First-principles data

At the r²SCAN level, TlGaO2 in No. 46 shows a hole mass (harmonic mean over directions) of 1.376 m_e.
According to LDA, Ge2Bi2S5 in No. 164 (remark: doubtful: the gap is so narrow that the bands may be inverted) has a hole mass (harmonic mean over directions) of 0.210 m_e.
According to AM05, In2Al3As3Sb2 in Imm2 has a hole mass (harmonic mean over directions) of 0.121 m_e.
According to r²SCAN+rVV10, MgCu2F12 in No. 115 has a hole mass (harmonic mean over directions) of 1.927 m_e.